[r2SCAN+rVV10] IrPd3Ni4Si8 (space group Cm, #8), neutral missing Ni atom (v_{Ni}) (site 2 of 3), 32-atom cell: DOS within ~0.4 eV of E_F = 0.292 states/eV per atom